compound	symmetry	functional	remark	result
ZrVBi	I4/mmm	SevenNet-l3i5 (machine-learned potential)	-	elastic constant C11 94.80 GPa; elastic constant C12 79.20 GPa; elastic constant C13 33.11 GPa; elastic constant C33 101.1 GPa; elastic constant C44 -5.12 GPa
Pb₃HgSnS₅	R3m	PBEsol	doubtful: the cell is unstable against strain in DFT	elastic constant C11 59.61 GPa; elastic constant C12 83.71 GPa; elastic constant C13 50.59 GPa; elastic constant C33 87.32 GPa; elastic constant C44 -26.80 GPa
MgPtPdSi	F-43m	SevenNet-l3i5 (machine-learned potential)	-	elastic constant C11 118.1 GPa; elastic constant C12 141.2 GPa; elastic constant C44 -0.62 GPa
Mg₂PtSi₂	P4/mbm	PET-OMAD-S (machine-learned potential)	-	elastic constant C11 137.8 GPa; elastic constant C12 198.9 GPa; elastic constant C13 39.14 GPa; elastic constant C33 144.7 GPa; elastic constant C44 18.28 GPa
MgWO₄	I4₁/a	PBEsol	doubtful: the cell is unstable against strain in DFT	elastic constant C11 152.5 GPa; elastic constant C12 78.38 GPa; elastic constant C13 80.11 GPa; elastic constant C33 136.2 GPa; elastic constant C44 5.99 GPa
KAuTe	F-43m	optB88-vdW	doubtful: the cell is unstable against strain in DFT	elastic constant C11 54.60 GPa; elastic constant C12 20.30 GPa; elastic constant C44 -766.6 GPa
K2CdSnS4	I-4	PET-OMat-S+D3(BJ) (machine-learned potential)	doubtful: the cell is unstable against strain in DFT	elastic constant C11 60.54 GPa; elastic constant C12 22.00 GPa; elastic constant C13 18.94 GPa; elastic constant C33 21.75 GPa; elastic constant C44 9.62 GPa
SrNiO₃	P6₃mc	PET-MAD-S 1.6 (machine-learned potential)	-	elastic constant C11 170.9 GPa; elastic constant C12 58.65 GPa; elastic constant C13 8.09 GPa; elastic constant C33 251.0 GPa; elastic constant C44 -3.20 GPa
Cs₂LiSb	F-43m	optB88-vdW	doubtful: the cell is unstable against strain in DFT	elastic constant C11 27.10 GPa; elastic constant C12 11.38 GPa; elastic constant C44 -21.11 GPa
FeIr₄Ge₃	P4/mmm	PBEsol	doubtful: the cell is unstable against strain in DFT	elastic constant C11 160.6 GPa; elastic constant C12 353.0 GPa; elastic constant C13 181.9 GPa; elastic constant C33 366.0 GPa; elastic constant C44 47.67 GPa
MgAuIn	F-43m	PET-OMat-S (machine-learned potential)	-	elastic constant C11 71.09 GPa; elastic constant C12 60.56 GPa; elastic constant C44 -3.49 GPa
Ti3Rh	Pm-3m	PBEsol	doubtful: the cell is unstable against strain in DFT	elastic constant C11 118.4 GPa; elastic constant C12 174.9 GPa; elastic constant C44 -23.53 GPa
Ca2SrBr6	P-62m	PBEsol	doubtful: the cell is unstable against strain in DFT	elastic constant C11 21.41 GPa; elastic constant C12 70.24 GPa; elastic constant C13 27.20 GPa; elastic constant C33 46.07 GPa; elastic constant C44 19.46 GPa
KBiHf₂O₆	P4mm	SOGGA11	-	elastic constant C11 217.3 GPa; elastic constant C12 64.49 GPa; elastic constant C13 64.65 GPa; elastic constant C33 261.7 GPa; elastic constant C44 -242.4 GPa
RhAlCu4	P4/mmm	PET-OMAD-S (machine-learned potential)	-	elastic constant C11 155.7 GPa; elastic constant C12 163.1 GPa; elastic constant C13 149.1 GPa; elastic constant C33 193.4 GPa; elastic constant C44 105.0 GPa
TiMoNiAu	P4mm	PBEsol	doubtful: the cell is unstable against strain in DFT	elastic constant C11 205.0 GPa; elastic constant C12 250.2 GPa; elastic constant C13 151.1 GPa; elastic constant C33 307.6 GPa; elastic constant C44 78.08 GPa
LiIrO2	P-3m1	LDA	doubtful: the cell is unstable against strain in DFT	elastic constant C11 247.3 GPa; elastic constant C12 81.26 GPa; elastic constant C13 34.75 GPa; elastic constant C33 227.7 GPa; elastic constant C44 -5.14 GPa
LiBeP	P-6m2	PET-OMat-S (machine-learned potential)	doubtful: it relaxed to a cell whose proportions differ from the given one's by over 8%	elastic constant C11 -161.1 GPa; elastic constant C12 347.0 GPa; elastic constant C13 25.45 GPa; elastic constant C33 144.5 GPa; elastic constant C44 -35.10 GPa
YAg	P6₃/mmc	MACE-MPA-0 (machine-learned potential)	-	elastic constant C11 48.02 GPa; elastic constant C12 53.38 GPa; elastic constant C13 50.06 GPa; elastic constant C33 74.62 GPa; elastic constant C44 38.75 GPa
SrTi₂C₂	I4/mmm	MACE-MPA-0 (machine-learned potential)	-	elastic constant C11 121.3 GPa; elastic constant C12 41.15 GPa; elastic constant C13 13.54 GPa; elastic constant C33 71.34 GPa; elastic constant C44 -13.79 GPa
NaLiIn2Te4	I-4	PET-OMAD-S+D3(BJ) (machine-learned potential)	-	elastic constant C11 34.34 GPa; elastic constant C12 24.97 GPa; elastic constant C13 25.04 GPa; elastic constant C33 29.84 GPa; elastic constant C44 -1.31 GPa
rutile-type ZrO2	P42/mnm	PET-OMAD-S (machine-learned potential)	-	elastic constant C11 -3.23 GPa; elastic constant C12 415.9 GPa; elastic constant C13 142.5 GPa; elastic constant C33 440.3 GPa; elastic constant C44 87.42 GPa; highest zone-centre vibration of the computed cell 748.1 cm⁻¹
CsRbO	F-43m	PET-MAD-S 1.6 (machine-learned potential)	-	elastic constant C11 65.51 GPa; elastic constant C12 4.36 GPa; elastic constant C44 -0.80 GPa
ReFeCo	P3m1	r2SCAN	doubtful	elastic constant C11 303.3 GPa; elastic constant C12 293.9 GPa; elastic constant C13 132.8 GPa; elastic constant C33 342.3 GPa; elastic constant C44 -50.98 GPa